[r2SCAN+rVV10] CsBr2Cl5(111) surface [P-1, No. 2]: surface energy = 0.15 J/m²
[r²SCAN] MgBeSiS4 [I-4, No. 82]: density ρ = 2.25 g/cm3, E_compound − E_competing phases = 53 meV/atom, energy of cohesion = 4.26 eV/atom
[HSE06+TS (on r2SCAN+rVV10's structures)] tetragonal BiOCl, scheme: MBD-FI, parts: layers: exfoliation energy from HSE06 with the Tkatchenko–Scheffler correction = 17.2 meV Å⁻²
[HSE06] ZnGa2GeAs4 [I-4]: calculated bandgap = 0.95 eV